Calculated properties

Crystal & Space group & Case & Method & Remark & Result \\
\hline
wurtzite GaN & P63mc & Si on Ga's site next to a vacancy of N, net spin 1 μB at charge +1 and 0 μB at charge 0 & DD-r2SCAN & the pair isn't bound at some charges; such barriers missed their lab check, and real ones can be far lower & classical barrier for electron capture at charge state +1 (configuration-coordinate diagram) 0.05 eV; electron capture barrier from Marcus theory (initial charge state +1) 0.04 eV; classical barrier to hole trapping by the defect in charge state 0, from configuration-coordinate curves 1.92 eV; Marcus-theory energy barrier to hole capture, initial charge 0 1.36 eV \\
a-InGaZnO$_4$ model prepared by cooling at 270 K/ps & - & Ga atom (bonded to 4 O; 3.03 Å from the defect) at interstitial H (charge -1; as a hydroxyl; nearest metals Ga at 2.5 Å, Zn at 2.6 Å, Ga at 2.6 Å, In at 2.8 Å and Ga at 3.0 Å) & HSE06 on r2SCAN geometries & such values missed their lab check; a learned potential made the glass; metals trap two of the electrons, and in HSE06 such forms are almost never as stable as charge +1; includes a lasting rearrangement of the glass & ⁷¹Ga quadrupolar coupling constant C_Q 21.5 MHz \\
aqueous TiF$_3$-OTi(OH)$_3$ + OH⁻ reaction (Ti–O cleavage, TiO$_2$ cluster model) & - & explicit solvation by 3 extra waters, 1 molar etchant, hydrolytic mechanism & PBE0-D3(BJ)/SMD//B3LYP-D4 & this method missed its lab check; the metal has fewer neighbors than in many solids, so may react far more easily than its film; the metal may hold too few waters; ωB97M-V's barriers on metals are below measured ones; forms with a further bridge, which can be much lower, were left out & effective activation Gibbs energy at 25 °C (maximum rise above the lowest preceding minimum, reactants included) 41.4 kJ/mol; lg(k/s⁻¹) per bond from Eyring theory at 25 °C and c(etchant) = 1 mol/L 5.5 \\
amorphous In-Ga-Zn-O (In:Ga:Zn = 1:2:1) & - & O atom (bonded to 1 In, 2 Ga and 1 Zn; to 1 In and 2 Ga without the defect; 3.94 Å from the defect) at an O vacancy (charge +2; the missing O was bonded to 3 In; nearest metals In at 2.3 Å, In at 2.5 Å, In at 2.7 Å, Ga at 3.3 Å and Ga at 3.9 Å) & HSE06 on r2SCAN geometries & such values missed their lab check; a learned potential made the glass & ¹⁷O quadrupolar coupling constant C_Q -4.47 MHz \\
adsorbed SiICH$_2$CHCH$_2$ on Co/Si-terminated CoSi(100) & - & - & rev-vdW-DF2 & - & d(C–Si) in the adsorbate 1.93 angstrom; d(Si–I) in the adsorbate 2.79 angstrom \\
bare Ru(0001) & - & ordered monolayer of the sulfonic acid C12H26O3S (R-SO3H → RSO3* + ½ H2, R = dodecyl) & BEEF-vdW on rev-vdW-DF2 geometries & not checked against measurements; a small difference, which magnifies errors & ΔE per added molecule (3.17 → 3.97 molecules/nm², ΔE < 0 favorable) -2.7 eV; ΔE per added molecule (3.97 → 4.54 molecules/nm², ΔE < 0 favorable) -1.1 eV \\
an isolated pair of neutral Sc and Ti atoms & - & lowest electronic state found & scalar-relativistic r2SCAN & - & energy of the second-lowest electron configuration found relative to the lowest at r = 0.3 Å 0.37 eV; energy of the second-lowest electron configuration found relative to the lowest at r = 0.7 Å 0.76 eV; energy of the second-lowest electron configuration found relative to the lowest at r = 0.8 Å 0.25 eV; energy of the second-lowest electron configuration found relative to the lowest at r = 0.9 Å 0.66 eV; energy of the second-lowest electron configuration found relative to the lowest at r = 1 Å 0.24 eV; energy of the second-lowest electron configuration found relative to the lowest at r = 1.1 Å 0.38 eV \\
atomic F on the Mo(110) surface & - & the most weakly bound atom of an adsorbed layer of 5.3 F atoms/nm² (3 per cell), with the others left on the surface, most stable site & rev-vdW-DF2 & - & lowest of the three vibrational frequencies of F (host atoms fixed) 130 1/cm; median of the three fluorine vibration frequencies in the rigid-lattice approximation 190 1/cm; frequency ν of the stiffest of the three localized F modes with the host held fixed 366 1/cm \\
reactant complex of the gas-phase ligand exchange Rh(CH2CHCHCH2)Cp + AlH3 → RhH(CH2CHCHCH2) + AlH2Cp & - & spin-zero state & ωB97X-D3(BJ) & - & distance between the Rh and C atoms whose bond is broken in the reaction 2.17 angstrom; Mayer bond order of the Rh–C bond broken in the reaction 2.01; distance between the Al and H atoms whose bond is broken in the reaction 1.89 angstrom; Mayer bond order of the Al–H bond broken in the reaction 0.29; Rh-H bond distance (bond that forms during the reaction) 1.59 angstrom; MBO of the Rh–H bond that forms in the reaction 0.64 \\
antipolar orthorhombic (Pbca) Hf0.5Zr0.5O2 with Al on 6.25% of the cation sites and compensating vacancies on 1.56% of the O sites & - & clamped to the polar phase's (001) plane at -3% biaxial strain, in its own lowest orientation, one quasi-random Hf15Zr15Al2O63 cell & PBEsol & not checked against measurements & energy relative to the polar o-phase (Pca2_1) film -64.0 meV per formula unit \\
IrIn$_3$ & P4$_2$/mnm & at the r2SCAN equilibrium geometry & r²SCAN & - & (ρ₀λ)_a, constant mean free path 55.6 ×10⁻¹⁶ Ω m²; (ρ₀λ)_c, constant mean free path 42.3 ×10⁻¹⁶ Ω m²; ratio λ/⟨σ⟩ of mean free path to direction-averaged conductivity (constant λ) 50.3 ×10⁻¹⁶ Ω m² \\
HF-assisted hydrolysis of the Si–O bond in the SiO$_2$ cluster model Si(OH)F$_2$-OSiH$_3$ in aqueous solution & - & associative pathway, 3 additional explicit waters, etchant concentration 1 mol/L & ωB97M-V/C-PCM//B3LYP-D4 & this method missed its lab check & effective activation Gibbs energy at 25 °C (maximum rise above the lowest preceding minimum, reactants included) 62.3 kJ/mol; lg(k/s⁻¹) per bond from Eyring theory at 25 °C and c(etchant) = 1 mol/L 1.9 \\
dysprosium oxide & Ia$\bar{3}$ & W dopant on a Dy site, Wyckoff 8a site, 6-fold coordinated by O, mean neighbour distance 2.28 Å & HSE06 & - & zero-phonon line (ZPL) for electron capture at q = +3 2.76 eV; lattice relaxation energy for electron capture by the +3 charge state 1.07 eV; mean energy of the phonons coupled to electron capture by a center of charge +3 82 meV; lower bound to the Huang-Rhys S factor for electron capture at a centre in charge state +3 13.1; classical activation energy for non-radiative electron capture by a centre of charge +3 0.66 eV; PL band maximum ħω_max for radiative capture of a CBM electron in charge state +3 1.69 eV \\
GaN (wurtzite), Ca content 12.5% and Ti content 12.5% of cation sites & - & cell and ions relaxed to zero stress, single Ga$_{36}$Ca$_6$Ti$_6$N$_{48}$ SQS cell & r²SCAN & the same calculation in r2SCAN+rVV10 missed its lab check & ε$_∞$ perpendicular to c 5.88; extraordinary component of the high-frequency dielectric tensor, E ∥ c 6.07 \\
gas-phase dissociative ionization e⁻ + NHiPr → MeCH=NH⁺ + CH3 + 2 e⁻ & - & parent molecule: isopropylaminyl radical & r2SCAN-D4//ωB97X-D3(BJ) & not checked against measurements & E$_{th}$ (thermochemical, 0 K) 9.86 eV \\
the gas-phase dissociation SiF2(NiPr2)⁺ → SiF2⁺ + NiPr2 & - & - & ωB97M-V//ωB97X-D3(BJ) & not checked against measurements & dissociation energy at 0 K 6.02 eV \\